aluminum antimonate (AlSbO4) (Pbcn) by r2SCAN, at 300 K with vibrations -> vibrationally corrected r²SCAN volume at room temperature 10.00 A^3/atom
Ca6FeN5 (R3c), (10-17) surface by DFT-r2SCAN -> surface energy per unit area 0.9 J/m^2
Tc5BeSi2 (I4/mcm) by DFT-r2SCAN -> theoretical energy band gap 0.0 eV
BaCaSi (P4/nmm) by rev-vdW-DF2 -> net magnetic moment μ 0.0 μ_B/atom